Q: What does BEEF-vdW give for UAgSb2 [P4/nmm]?
A: The calculated band gap is 0.00 eV.